Computed values

At the transition-state theory on rev-vdW-DF2//r²SCAN+rVV10 level, H2 adsorbed on a full inhibitor layer of ethanol (bound by EtOH + OH* → C2H5O* + H2O; 3.4 per nm²) on non-crystalline SiO<sub>2</sub> with 4.1 surface OH groups per square nanometer (cell footprint 1.45 nm²) (remark: r2SCAN+rVV10 missed its lab check on layers' densities and losses; one patch of a glass that a learned potential made; the slab has a lower form) shows an Arrhenius activation energy E<sub>a</sub>,des for desorption of the intact molecule, T = 250 °C of 0.03 eV, a 150 °C rate constant for desorption as the intact molecule, as log10(k/s⁻¹) of 11.9, a 250 °C rate constant for desorption as the intact molecule, as log10(k/s⁻¹) of 12.0, a 350 °C rate constant for desorption as the intact molecule, as log10(k/s⁻¹) of 12.0 and a 450 °C rate constant for desorption as the intact molecule, as log10(k/s⁻¹) of 12.0.